With vdW-DF3-opt2, we obtain for Sc2VPO8 in I-4m2 (1.5 GPa) an electron band mass of 1.53 m0.

With DFT (r2SCAN), we obtain for TeSeO4 in Ima2 an electron band mass of 0.51 m0.

Calculations on B3P2As in P3m1 with DFT-PBEsol yield an electron band mass of 0.31 m0.

With rVV10, we obtain for C6H10N2O4 in Ibam (6 GPa) an electron band mass of 2.49 m0.

With hybrid DFT (HSE06), we obtain for InAl3P2SbAs in Cm (+1% biaxial strain in the (100) plane) an electron band mass of 0.16 m0.

With DFT (r2SCAN), we obtain for HfWO5 (hafnium tungsten oxide) in Pm (under biaxial strain of +2% in the (001) plane) (remark: doubtful) an electron band mass of 1.12 m0.

Measurements on Si3N4 (amorphous) find an electron mass of 0.5 m_e (film, approximate value). Calculations on spinel Si3N4 with DFT-PBEsol yield an electron band mass of 0.38 m0.

Calculations on C10H10O4Se2 in P-1 with r2SCAN+D3(BJ) (remark: doubtful) yield an electron band mass of 1.68 m0.

With DFT (r2SCAN), we obtain for MgTiS3 (magnesium titanium sulfide) in C2/c (fixed MgSiS3 cell) an electron band mass of 2.05 m0.

Calculations on ordered Mg0.5Zn0.5Na2SiSe4 in Amm2 (1 GPa) with mBJ yield an electron band mass of 0.37 m0.

Calculations on C5H9Br4Hg2NO2 in P1 with r2SCAN+D3(BJ) yield an electron band mass of 0.87 m0.

Calculations on PbGe2Cl6 in C2/m with DFT-PBEsol yield an electron band mass of 0.50 m0.